Task: estimate the PBE result for KAg2As4 (I4/mmm).
Answer: total magnetic moment per atom 0.00 μB/atom

Q: What does r2SCAN give for Na<sub>2</sub>SO<sub>4</sub> (I-42m)?
A: The total magnetic moment per atom is 0.00 μB/atom.

Q: What does rev-vdW-DF2 give for MgBeBr<sub>4</sub> (C2/m)?
A: The total magnetic moment per atom is 0.00 μB/atom.

Q: What does HSE06+D3 give for NaCaSb (Pnma)?
A: The total magnetic moment per atom is 0.00 μB/atom.

Q: What does r2SCAN+rVV10 give for Cs<sub>2</sub>NiBi<sub>2</sub> (Cmcm)?
A: The total magnetic moment per atom is 0.00 μB/atom.

Task: estimate the r2SCAN result for LiMg<sub>2</sub>Sn<sub>2</sub> (P-3m1).
Answer: total magnetic moment per atom 0.00 μB/atom

Q: What does r2SCAN give for Mg<sub>2</sub>TcRuB<sub>2</sub> (F222)?
A: The total magnetic moment per atom is 0.00 μB/atom.

Q: What does r2SCAN give for Li<sub>5</sub>HgBi (R3m)?
A: The total magnetic moment per atom is 0.00 μB/atom.

Q: What does HSE06+D3 give for TlSbI<sub>4</sub> (P2<sub>1</sub>)?
A: The total magnetic moment per atom is 0.00 μB/atom.

Task: estimate the r2SCAN+rVV10 result for BiSe (I4/mmm).
Answer: total magnetic moment per atom 0.00 μB/atom

Q: What does r2SCAN+rVV10 give for SrAl<sub>2</sub>I<sub>8</sub> (P2/c)?
A: The total magnetic moment per atom is 0.00 μB/atom.

Q: What does r2SCAN give for Th<sub>2</sub>Rh (I4/mcm)?
A: The total magnetic moment per atom is 0.00 μB/atom.